Simulation summary

| Compound | System | Functional | Remark | Log10 of the prefactor in s⁻¹ (including the zero-point term, 900 °C) |
|---|---|---|---|---|
| Si4O5N2 glass | reaction Si-O + H2 → Si-H + H-O of one molecule with one Si-O bond, for one representative 1.65 Å Si–O bond, attacked Si coordinated by 2 O and 2 N, leaving O by 2 Si, Si–O–Si angle 139° | transition-state theory on r2SCAN+rVV10 | not checked against measurements; a learned potential made the glass; the highest of 2 saddles; no tunnelling or back reaction | 11.9 |